Zn₃PtY₄ in Im3̄m, cubic by r²SCAN → width of the hyperbolic energy window 0.00 eV, chroma C* 4, L* 74, a* (+ red, − green) 3, b* value 3, minimum plasma energy over polarizations 3.54 eV
Al₂Zn₂Ba in P4/nmm, tetragonal by r²SCAN → width of the hyperbolic energy window 0.00 eV, chroma C* 2, L* 79, a* (+ red, − green) 1, b* value 1, minimum plasma energy over polarizations 4.61 eV